First-principles data

Formula, Space group, Method, Remark, E_f [eV atom⁻¹], experiment
CuGeSb2Te5, P3m1, rev-vdW-DF2, -, -0.07, -
monoclinic Y2AlN3, C2/m, r²SCAN, -, -1.48, -
orthorhombic CdSnCuO3, Pmm2, MACE-MPA-0 (machine-learned potential), -, -0.97, -
hexagonal Na2GaBC2, P-6m2, GGA-PBEsol, doubtful, 0.47, -
Sc2AlN3, P-3m1, SevenNet-0 (machine-learned potential), -, -1.66, -
monoclinic HfScTi2Si4, Pm, GGA-PBE, doubtful: it includes the strain energy of another functional's geometry, -0.77, -
cubic ordered In0.75Ga0.25, Fm-3m, PET-OMat-S (machine-learned potential), -, 0.04, -
Pb2ZrTiO6, P4mm, GGA-PBEsol, -, -2.48, -
SnGeC, Imm2, GGA-PBEsol, -, 0.57, -
rock-salt silver(I) chloride, Fm-3m, PBE+D3, doubtful, -0.50, formation enthalpy = -127.1 kJ/mol (298 K)
orthorhombic ordered Ta0.25Nb0.75P, Pmmm, MACE-MPA-0 (machine-learned potential), -, -0.56, -
rhombohedral BaCdOS, R3m, revTPSS, doubtful: it includes the strain energy of another functional's geometry, -1.46, -
tetragonal Cs2PbSnBr6, P4/m, GGA-PBEsol, -, -1.39, -
RbBH8O7, P-1, MACE-MPA-0+D3(BJ) (machine-learned potential), -, -1.43, -
orthorhombic ordered Ge0.5Sn0.5O2, Cmmm, GGA-PBEsol, -, -1.72, -
Ge2SiC, P-6m2, LDA, doubtful: it relaxed to a cell whose proportions differ from the given one's by over 8%, 1.32, -